Simulation summary

Within ωB97X, BeAg2SiS4 [C2] (C2 order) is found to have a calculated band gap of 7.3 eV.
Within MACE-MPA-0 (machine-learned potential), Ca2HfSc3Ir4 [C222] is found to have a shear modulus (Hill average) of 22.77 GPa, a Young's modulus (Hill average) of 62.84 GPa, a Poisson's ratio (Hill average) of 0.380, a longitudinal speed of sound in a polycrystal of 3.659 km/s, a transverse speed of sound in a polycrystal of 1.610 km/s and an elastic Debye temperature of 193.2 K.
Within DFT-HSE06, In7NP6 [I-4m2] is found to have a calculated smallest direct gap of 0.949 eV.
Within DFT-r2SCAN, ordered TaAs0.5P0.5 [Imm2] (Imm2 order with 17% unlike pairs) is found to have a lattice constant a of 3.374 Å, a lattice constant b of 3.387 Å, a lattice constant c of 34.81 Å, a density of 11.71 g/cm³ and a mean distance to the nearest neighbour of 2.560 Å.
Within DFT (LDA), MnRuGe [P63/mmc] is found to have a calculated band gap of 0.0 eV.
Within DFT (LDA), RbGdS2 [P63/mmc] is found to have a net magnetic moment of 1.8 μB/atom.
Tl4SeS [R-3m] was studied in DFT-r2SCAN, where its volume equals 33 Å³/atom.
HfPdSi [Pnma] (+1.5% biaxial strain in the (001) plane) was studied in DFT-PBEsol, where its calculated band gap equals 0.0 eV.
Within DFT-HSE06, CaV3O8 [P21/m] is found to have a calculated band gap of 2.8 eV.
Measurements on Co2FeAl (Fm-3m) find a saturation moment per atom of 1.32 μB (low temperature compared to Tc, SQUID magnetometry). Co2FeAl [Fm-3m] was studied in r²SCAN+SOC, where its net magnetic moment equals 1.3 μB/atom.
Within optB88-vdW, Sr2Pt4SnGeSi2 [P-4m2] (at 8 GPa) is found to have a calculated band gap of 0.0 eV.
TlCdCrBr6 [P312] was studied in DFT (LDA), where its largest spin moment on one atom equals 2.709 μB, its magnetocrystalline anisotropy (positive for an easy axis) equals -0.004 meV/atom, its magnetocrystalline anisotropy per volume (positive for an easy axis) equals -0.022 MJ/m³ and its orbital moment of the most magnetic element equals 0.015 μB.